We ran PBEsol+U+V on NiFeO(PO4) in C2/c (element: Ni) and found that its mean U_LR is 8.14 eV, its average intersite interaction V with the ligands from linear-response theory is 1.07 eV and its PBEsol+U+V d-orbital weight at the VBM is 15 %.
We ran r²SCAN+rVV10 on CsVO3 in Pbcm and found that its computed band-gap energy is 3.48 eV. As measured, it has an optical gap of 3.37 eV (powder, indirect transition, Tauc plot).
We ran a study of an altermagnet's splitting in HSE06 (with r²SCAN+rVV10's k-mesh correction) on Mn2PN3 in Cmc21 (remark: from a coarse k-mesh) and found that its average altermagnetic splitting ⟨ΔE⟩ from HSE06 is 0.054 eV.
When Lu$_2$O$_5$Ti in C2/c is calculated with r²SCAN, the theoretical density is 7.91 g/cm^3, the decomposition energy (negative if stable) is 65 meV atom⁻¹ and the cohesive energy of the solid is 7.08 eV/atom.
When O$_6$Rb$_2$ThU in P4/mmm is calculated with r²SCAN, the total magnetic moment per atom is 0.00 μ_B/atom.
We ran GGA-PBE on C$_5$Mo$_2$Ti$_3$ in R-3m and found that its theoretical density is 6.43 g/cm^3, its decomposition energy (negative if stable) is 30 meV atom⁻¹, its cohesive energy of the solid is 7.30 eV/atom and its N(E$_F$) is 0.28 per eV per atom.
We ran r²SCAN on MoO$_4$Rb$_2$ in Fd-3m and found that its theoretical density is 4.01 g/cm^3, its decomposition energy (negative if stable) is 64 meV atom⁻¹ and its cohesive energy of the solid is 4.85 eV/atom. In the lab, MoO4Rb2 (I, monoclinic, C2/m) shows a density of 3.877 g/cm³ (X-ray powder diffraction).
When Mn$_3$O$_4$Sr in I-42m is calculated with r²SCAN, the mean atomic volume is 13.4 Å^3/atom.